Computed values

Within rev-vdW-DF2, the HCOOH* → HCO* + OH* step on acac-precovered Ru(10-15) (1.8 acac nm⁻²) (1.69 nm² cell, acac: acetylacetonate) (remark: not checked against measurements) is found to have a reaction energy relative to isolated adsorbed species, without coadsorbate interactions of -0.91 eV.
An O atom (bonded to 2 Ga and 1 Zn; 3.55 Å from the defect) at an O vacancy holding one H (charge +1; as H on metal; the missing O was bonded to 1 Ga and 2 Zn; nearest metals Zn at 1.6 Å, Zn at 1.9 Å, Ga at 2.8 Å, Ga at 3.2 Å and Ga at 3.4 Å) in amorphous Ga-Zn oxide (Ga:Zn = 1:1) was studied in HSE06 on r²SCAN geometries (remark: such values missed their lab check; a learned potential made the glass; includes a lasting rearrangement of the glass), where its NQCC C_Q for ¹⁷O equals 6.31 MHz.
Within DD-r²SCAN, a vacancy of As in zinc-blende AlAs (space group F-43m) (net spin 1 μB at charge +2 and 0 μB at charge +1) (remark: one charge is never the lowest (negative U); such values missed their lab check) is found to have an Eem^vert (e⁻ capture, initial q = +2) of 1.36 eV and a vertical absorption energy for exciting a valence band electron to the defect at charge +2 of 0.99 eV.
Within r²SCAN + transition-state theory, interstitial H in amorphous In-Ga-Zn oxide (In:Ga:Zn = 4:1:1) (174-atom sample no. 7) (remark: a learned potential made the glass; not checked against measurements) is found to have a H/D diffusivity ratio, DH/DD, at 100 °C of 2.6.
Within HSE06-D3(BJ)//r²SCAN+rVV10 with a CCSD(T) cluster correction, the etch step (*N)2(*NH)Si(OH) + HF(g) + H2O(g) → (*N)2SiF(OH)···*NH2 + H2O(g) (HF adding across the Si-N back bond (to *NH), with H2O as the proton's relay) on β-Si3N4(0001) with surface group densities of 6.0 nm⁻² for NH2 and 6.0 nm⁻² for NH (1.50 nm² cell) (remark: not checked against measurements; a proton is already shared or passed in the adsorbed state) is found to have an E_coads (both molecules before reaction, negative when bound) of -1.03 eV.
The reaction SiH2(NHtBu)2 → SiH2(NHtBu)* + NHtBu* (dissociative adsorption) on bare α-Al2O3(0001) (1.37 nm² cell) was studied in HSE06-D3(BJ)//r²SCAN+rVV10, where its computed band gap of the thin slab before the reaction step (surface states included) equals 6.16 eV, its highest occupied orbital energy E_HOMO of the unreacted slab (vacuum level at zero) equals -7.43 eV and its E_LUMO of the slab vs. vacuum (before the step) equals -1.27 eV.
the aqueous cleavage of the In-O bond of In(OH)2(H2O)-OZn(OH)(H2O)2 (a cluster model of an oxide of In, Ga, Zn or Sn, such as IGZO or ITO) by oxalic acid (3 further explicit waters, etchant at 1 mol/L, a path on which the metal first binds the new group) was studied in ωB97M-V/SMD//B3LYP-D4 (remark: this method missed its lab check; the change with temperature is unreliable; the metal has fewer neighbors than in many solids, so may react far more easily than its film; the metal may hold too few waters; ωB97M-V's barriers on metals are below measured ones; forms with a further bridge, which can be much lower, were left out), where its maximum Gibbs energy rise from the reactants or any minimum to a later transition state at 80 °C equals 51.4 kJ mol⁻¹ and its common logarithm of the transition-state theory (TST) rate per bond per second in 1 molar etchant at 80 °C equals 5.3.
Within r²SCAN+rVV10, the band of the Si-O stretch of OH bonded to Si (mixed with the bend of OH bonded to Si; motion of the slab's own bonds; the highest in wavenumber of 3 such; one mode per cell) at the reacting site before the step O-H* + O-SiMe2(NMe2)* → (O)2SiMe2* + HNMe2 (earlier: SiMe2(NMe2)2 binds at O-H and loses NMe2 as HNMe2) on amorphous SiO2 with 4.1 OH per nm² (1.5 nm² cell) (remark: one small patch, and a learned potential made the glass) is found to have a mean length of the bonds involved in the stretch of 1.601 Å, a bond-projected interatomic force constant in Cartesian coordinates of 30.9 eV/Å² and a weight of the assigned motion in the band of 42 %.
Within HSE06, interstitial C near the interface of nitrided SiO2 on 4H-SiC(11-20) (0.1 Å into the amorphous SiO2 from interface 2, bonded to 1 H + 1 N + 1 Si at charge +2, bonded to 1 O + 2 Si at charge -2) (remark: one site in one model; one charge is only metastable; includes a wider rearrangement of the stack; its rebonding leaves an atom further out short of a bond; the defect moves or rebonds away from this site; not converged with the cell's size; this method missed its lab check) is found to have a position of the 0/-2 charge transition level relative to the valence-band maximum of 4H-SiC of 3.59 eV, a 0/-2 charge-transition level with respect to the 4H-SiC CBM, positive below it of -0.45 eV, a thermodynamic charge-state transition energy (0/-2) measured from the valence band top of amorphous SiO2 of 6.18 eV and an EC − Et (0/-2, a-SiO2) of 1.29 eV.
Within r²SCAN+rVV10, a P4mm PbTiO3(001) slab between two RuO2-terminated SrRuO3(001) electrodes held at the same potential (17 cation planes thick, ending in PbO, cubic perovskite SrRuO3 strained to fit the film, abrupt single-domain model, with Ca in place of all the outermost cations at its top interface, polarized toward the top interface, planes counted from the interface that the polarization points away from) (remark: not checked against measurements) is found to have a layer-projected DOS at the Fermi energy, cation layer 7 of 9.1e-07 per eV per cation, a layer-projected DOS at the Fermi energy, cation layer 8 of 8.9e-07 per eV per cation, a layer-projected DOS at the Fermi energy, cation layer 9 of 8.4e-08 per eV per cation, a layer-projected DOS at the Fermi energy, cation layer 10 of 2.2e-06 per eV per cation, a layer-projected DOS at the Fermi energy, cation layer 11 of 6.7e-07 per eV per cation and a layer-projected DOS at the Fermi energy, cation layer 12 of 4.3e-05 per eV per cation.
Within r²SCAN-D4/SMD//B3LYP-D4, hydrolytic Si–N scission by the acid H3O⁺(aq) in a Si(NHSiH3)(OH)2-NHSiH3 cluster representing silicon nitride (3 further explicit waters, etchant at 1 mol/L, associative path) (remark: this method missed its lab check; the change with temperature is unreliable; ωB97M-V's Si-N barriers are far below those from measured etch rates) is found to have a common logarithm of the transition-state theory (TST) rate per bond per second in 1 molar etchant at 80 °C of 4.5.
Within r2SCAN, a nearest-neighbor Ti_Si–Mg_Si pair in 4H-SiC (space group P6_3mc, hexagonal) (4H polytype, charge -2, on the Si site with 4 C at 1.88 to 1.89 Å) (remark: such values missed their lab check) is found to have an initial-state chemical shift of the silicon 2p binding energy, referenced to the perfect lattice, for the atom with the higher value of 2 distinct kinds lying 2.7 Å from the centre of the defect of -0.89 eV, a C 1s binding energy shift relative to defect-free bulk in the initial-state approximation (single atom 3.4 Å from the defect centre) of -1.06 eV, a Si 2p binding energy shift relative to defect-free bulk in the initial-state approximation (single atom 3.4 Å from the defect centre) of -0.94 eV, a Si 2p binding energy shift relative to defect-free bulk in the initial-state approximation (single atom 3.5 Å from the defect centre) of -0.65 eV, a C 1s binding energy shift relative to defect-free bulk in the initial-state approximation (single atom 3.5 Å from the defect centre) of -1.91 eV and a Si 2p binding energy shift relative to defect-free bulk in the initial-state approximation (single atom 4.0 Å from the defect centre) of -0.93 eV.
Cleavage through a sheet of P on N sites in the (10-10) plane of TaN (space group P-6m2, hexagonal) (WC-type structure, 2.95 P per nm² or 1 per 4 primitive cells of the plane, neutral cell, cut between atomic planes 1.70 Å apart, with N outermost on one side and Ta on the other) was studied in RPBE on rescaled r²SCAN geometries (remark: not checked against measurements; may be of another magnetic state; the clean faces are a reconstruction, which may need heat to form), where its change in relaxed work of separation per P atom (bulk-to-surface segregation energy, negative if embrittling) equals -1.83 eV, its relaxed (W_sep − W_sep,pure)/W_sep,pure equals -29.2 % and its energy per unit cross-sectional area to cleave into two relaxed surfaces equals 2.06 J/m^2.
the gas-phase abstraction Sc(Me-amd)3 + CH3 → Sc(CH3NC(CH3)NCH2)(Me-amd)2 + CH4 (Me-amd: N,N'-dimethylacetamidinate) was studied in ωB97M-V//ωB97X-D3(BJ), where its transmission coefficient κ (Eckart tunneling, highest TS, 100 °C) equals 4.1, its transmission coefficient κ (Eckart tunneling, highest TS, 200 °C) equals 2.4, its transmission coefficient κ (Eckart tunneling, highest TS, 300 °C) equals 1.8 and its transmission coefficient κ (Eckart tunneling, highest TS, 400 °C) equals 1.5.
Within rev-vdW-DF2, a layer of H adatoms on Mo(111) (9.7 H atoms/nm²) (remark: this method missed its lab check on pure metals) is found to have a Ē_ads per H atom (½ H2(g) reference, negative = exothermic) of -0.55 eV.
Within r²SCAN ΔSCF on r²SCAN+rVV10 geometries, a C atom (bonded to 3 H and Si; one of 5 alike) of intact adsorbed SiMe3(NHSiMe3) on fluorinated (001) surface of monoclinic HfO2 with a bridging F coverage of 7.6 nm⁻² (coverage 0.95 per nm²) (remark: its lab check passed, but had no case like this; one of several forms of this termination; the surface is metastable, as it has a lower form) is found to have a C 1s core ionization energy (relative to the vacuum level of the surface with no adsorbate, calibrated using one experimental peak) of 289.71 eV.
Within BEEF-vdW on rev-vdW-DF2 geometries, an ordered monolayer of the carboxylic acid C13H23F3O2 (R-COOH → RCOO* + ½ H2, R = 12,12,12-trifluorododecyl) on Ta(110) (clean surface) (remark: not checked against measurements; a small difference, which magnifies errors; at one density or more, a carboxylate has bent over, and binds through its carbon too) is found to have a differential reaction energy per molecule from 3.26 to 3.72 molecules/nm² (negative = favorable) of -1.6 eV and a differential reaction energy per molecule from 3.72 to 4.35 molecules/nm² (negative = favorable) of -2.9 eV.
Within LDA, perovskite KTaO3 with 1 Nb for Ta in 8 formula units (stress-free, space group Pm-3m, pseudocubic axes a ≤ b ≤ c) (remark: not checked against measurements; functionals disagree on whether it's polar; the soft mode is very sensitive to the pseudopotentials; includes local shifts around the defects) is found to have an ionic polarization calculated from formal charges of 0.0 μC/cm2.
an extra Ti atom in organosilicate glass (SiCOH) with two methyl groups to three Si (charge 0, mean over cells' lowest sites) was studied in r2SCAN (remark: not checked against measurements; the glass is a bond-switching model), where its heat of solution relative to bulk Ti equals 2.15 eV and its solution energy relative to a free Ti atom equals -2.49 eV.
Within r2SCAN, interstitial W in a-SiCN:H with 21 at.% H (charge 0, mean over cells' lowest sites) (remark: not checked against measurements; the glass is a bond-switching model; the guest binds to a flaw of the glass in some cells; the glass settled further in some cells) is found to have a heat of solution relative to bulk W of 1.07 eV and a solution energy relative to a free W atom of -6.86 eV.
Within LDA, polar orthorhombic (Pca21) ZrO2 with Ge on 6.25% of the cation sites and Ti on 6.25% of the cation sites (stress-free, one quasi-random Zr28Ge2Ti2O64 cell, single domain, axis 1 the long one and 3 along the polarization as counted from fluorite) (remark: not checked against measurements) is found to have a d33,f (clamped film, along c) of -6.97 pm/V.
the process e⁻ + Mo(CO)3(PH3) → Mo(CO)2(PH3)⁻ + CO (DEA, gas phase) was studied in CCSD(T)//ωB97X-D3(BJ) (remark: not checked against measurements), where its 0 K thermochemical threshold energy equals 0.78 eV.
An O atom (neighbours Zn at 2.00 Å (which has 4 O), Zn at 2.03 Å (4 O), In at 2.18 Å (6 O), In at 2.40 Å (6 O)) in amorphous mixed oxide of indium, gallium and zinc in the atomic proportions 5:1:6 (defect-free, quenched sample 6) was studied in r²SCAN ΔSCF (remark: not checked against measurements; a learned potential made the glass), where its O 1s binding energy relative to the average for oxygen in the defect-free film equals -0.20 eV.
An N atom (in C2H6N; bonded to 2 C, and to Ga and In of the surface) of the adsorbed product of the step Hf(NMe2)3* → Hf(NMe2)2* + NMe2* (earlier: Hf(NMe2)4 dissociates at its bond to NMe2) on bare amorphous InGaZnO4 (coverage 0.86 per nm²) was studied in PBEsol ΔSCF on r²SCAN+rVV10 geometries (remark: not checked against measurements; one small patch, and a learned potential made the glass; the product may have lower forms), where its N 1s core-electron binding energy shift (ΔCEBE) relative to N coordinated by 2 C and one Hf in the free TDMAH molecule equals 1.90 eV.
Within r²SCAN+rVV10 with HSE06 band edges, Na on Mo's site in 2H-MoTe2 (space group P63/mmc) (remark: a charge may not be stable) is found to have a (1+/0) charge transition level above the VBM of 0.11 eV and a (1+/0) charge transition level below the CBM of 1.08 eV.
Within HSE06, a Zn_La center in A-La2O3 (charge +1, spin 1, about Cs symmetry, nucleus: O with 1 Zn at 2.00 Å and 3 La at 2.45 to 2.63 Å, 3.1 Å from the atom with the most spin) (remark: a lower, rearranged state exists) is found to have a p-projected spin magnetization within the atom's PAW sphere of 0.064 electrons.
Within HISS, a Ga_Zr center in m-ZrO2 (net spin 2 μB at charge +1 and 1 μB at charge 0, in a metastable form at charge +1) (remark: the same atoms are lower as another defect) is found to have a mass-weighted displacement ΔQ between charge states +1 and 0 of 2.83 amu^½ Å and a max. atomic displacement, +1/0 of 0.17 Å.
Ag on Zn's site in MgZnSe2 (space group P-4m2) (an ordered alloy) was studied in DD-RSH-CAM (remark: a lower state may be missing; a further charge may be stable; this method missed its lab check), where its lower end of the stable charge-state range equals -1 e.
Within B2GP-PLYP-D3(BJ)//ωB97X-D3(BJ), the W(CO)4⁺ + THF + 2 e⁻ channel of gas-phase electron-impact ionization of W(CO)4(thf) (thf: tetrahydrofuran) (remark: not checked against measurements) is found to have a 0 K thermochemical threshold energy of 10.04 eV.
Ar interstitial migration in Ru2Al3 (space group I4/mmm, tetragonal) was studied in PBEsol on rescaled r²SCAN geometries (remark: not checked against measurements; the small cell strains the interstitial, raising its energy; the small cell strains the saddle, raising its energy; a lower path may have been missed), where its Em (3D diffusion, without ZPE) equals 1.75 eV and its ZPE-corrected 3D migration barrier (ZPE from r2SCAN) equals 1.74 eV.
Within HSE06-D3(BJ) on r²SCAN+rVV10 geometries, HfSSe on GaSe with the Se plane at the interface (Se-Hf-S upward), AbbA AcB stacking (sites lettered from the bottom, anions in capitals, strained to a common lattice) (remark: not checked against measurements) is found to have an electrostatic potential jump from the vacuum below to the vacuum above of -1.1 mV.
Within HSE06, interstitially incorporated C close to where the Al2O3 film meets the 4H-SiC(0001) substrate (0.6 Å into the amorphous Al2O3 from interface 2, the C face, (000-1), of 4H-SiC against Al2O3, bonded to 1 C + 1 O at charge +2, bonded to 1 Al + 1 C + 1 O at charge -4) (remark: one site in one model) is found to have a total spin moment in charge state +1 of 1 Bohr magnetons, a minimum bond length at the C atom (C–O bond), charge state +1 of 1.221 Å, an atomic charge of C in the intrinsic atomic orbital basis, charge state +1 of 0.31 e and a Hirshfeld spin population of the most spin-polarized atom, C, charge state +1 of 0.53 Bohr magnetons.